First-principles data

Task: estimate the DFT (PBE) result for AlInN2 in Pm (remark: doubtful: it includes the strain energy of another functional's geometry).
Answer: formation energy from the elements -0.29 eV/atom

Task: estimate the rev-vdW-DF2 result for ordered W0.25Mo0.75Se0.25Te1.75 in P3m1.
Answer: hole eff. mass (directional harmonic avg.) 1.331 m_e